Compound & Space group & System & Method & Remark & Result & observed \\
\hline
Ti$_4$CN$_3$ & Cmmm & +1% (001) biaxial strain & DFT (r2SCAN) & - & D(E) averaged from about 0.2 eV below to about 0.2 eV above E$_F$ 0.358 states/eV per atom; E$_{strained}$ − E$_{unstrained}$ 3.469 meV per atom; average in-plane stress (tensile positive) 5.969 GPa & - \\
GeSi$_3$C$_3$Sn & P3m1 & -1.5% (0001) biaxial strain & AM05 & - & D(E) averaged from about 0.2 eV below to about 0.2 eV above E$_F$ 0.173 states/eV per atom & - \\
Sn$_2$HfTe$_4$Se$_2$ & - & 2D sheet & DFT (PBEsol) & - & D(E) averaged from about 0.2 eV below to about 0.2 eV above E$_F$ 0.244 states/eV per atom & - \\
MnCoNi2 & Pmmm & +1.5% uniaxial strain along [010] & BLYP & - & D(E) averaged from about 0.2 eV below to about 0.2 eV above E$_F$ 0.949 states/eV per atom; average v$_F$ 2.679 10⁵ m/s; spin polarisation near the Fermi level -20.95 %; largest local spin magnetic moment μ$_{spin}$ 3.167 Bohr magnetons & - \\
MoReTe$_4$ & P$\bar{6}$m2 & - & DFT (r2SCAN) & - & D(E) averaged from about 0.2 eV below to about 0.2 eV above E$_F$ 0.317 states/eV per atom; spin polarisation near the Fermi level 77.57 %; largest local spin magnetic moment μ$_{spin}$ 0.882 Bohr magnetons & - \\
hcp Y & - & - & WC & - & D(E) averaged from about 0.2 eV below to about 0.2 eV above E$_F$ 1.954 states/eV per atom; average v$_F$ 2.748 10⁵ m/s & - \\
ScTe & P6$_3$/mmc & - & SCAN & doubtful: the average over energy may be far from the value at the Fermi level itself, and can even change the other way & D(E) averaged from about 0.2 eV below to about 0.2 eV above E$_F$ 0.599 states/eV per atom & - \\
L10 AlMn & - & - & DFT-LDA & - & D(E) averaged from about 0.2 eV below to about 0.2 eV above E$_F$ 0.604 states/eV per atom; average v$_F$ 4.414 10⁵ m/s; spin polarisation near the Fermi level -38.93 %; largest local spin magnetic moment μ$_{spin}$ 2.022 Bohr magnetons & AlMn (τ, P4/mmm): ordered moment 1.94 μB (for Mn) \\